Calculated properties

Ti2Rh (110) surface (I4/mmm), d_slab = 4.3 Å by r2SCAN+D3(BJ)-ATM → work function Φ 4.17 eV
Ag2SiTe3 (P2_1/c), neutral Ag monovacancy (site 1 of 2), 24-atom simulation cell by HSE06 → theoretical largest energy gap near the Fermi level 0.990 eV, theoretical occupied-unoccupied gap 0.000 eV
LaRhSi2 (001) surface (Cmcm), d_slab = 6.3 Å by HSE06 → electronic density of states near the Fermi level (within about 0.2 eV) 0.321 states/eV per atom
TiCo (Pm-3m) by PBEsol+DMFT → largest screened d-shell local moment in the paramagnetic phase 0.430 μB, maximum instantaneous local moment of a d shell 1.626 μB
HfTiTaPd (110) surface (P4mm), d_slab = 4.6 Å by r2SCAN+SOC → work function Φ 3.97 eV
Ni2PtF8 (C2/m), (001) surface, 8.3 Å film by HSE06 (remark: not the ground state) → surface energy per unit area 0.13 J m-2
ZrTa4C5 (I4/mmm), neutral Ta monovacancy (site 1 of 2), 50-atom simulation cell by HSE12s → electronic density of states near the Fermi level (within about 0.4 eV) 0.218 states/eV per atom
Ru2Al3 (I4/mmm) by OFR2 → electronic density of states near the Fermi level (within about 0.4 eV) 0.339 states/eV per atom
Ni2ZrGe2 (I4/mmm) by PBEsol → lowest Γ-point phonon frequency excluding acoustic modes (imaginary reported as negative) 110.8 cm⁻¹
WB2 (R-3m), neutral O interstitial, 36-atom cell, B-rich by r2SCAN → ΔEf 1.09 eV
In2GaP3 (R3), neutral Ga monovacancy (site 1 of 2), 24-atom cell, chemical potentials of the pure elements by SevenNet-0 (machine-learned potential) → ΔEf 3.00 eV
ZnSiO3 ilmenite, substitutional Fe impurity at the Zn site, 1 of 8 replaced by r2SCAN+rVV10 → ΔE_sub 1.24 eV
TiNbAu8 (P4/m) by HSE06 → electronic density of states near the Fermi level (within about 0.4 eV) 0.271 states/eV per atom, spin polarisation of the electronic states near the Fermi level 29.24 %, maximum local spin moment 0.884 μB
YHfIr2 (P4/mmm) by HSE06 → theoretical band gap 0.00 eV
CoSe (P-3m1) by rVV10 → electronic density of states near the Fermi level (within about 0.4 eV) 1.063 states/eV per atom
HfV8Mo2W (P3m1) by TM (remark: doubtful: it includes the strain energy of another functional's geometry) → mixing energy relative to HfV8W3 and HfV8Mo3 in the P3m1 structure -0.558 meV atom⁻¹